Simulation summary

With DFT (PBEsol), we obtain for Br$_{2}$Cl$_{2}$Cs$_{2}$I$_{2}$S in Fmmm, #69 (remark: doubtful: the cell and its end members may not have kept one structure) a ΔH$_{mix}$ relative to Cs$_{2}$SCl$_{4}$Br$_{2}$ (I4/mmm) and Cs$_{2}$SI$_{4}$Br$_{2}$ (I4/mmm) of -22.69 meV atom⁻¹.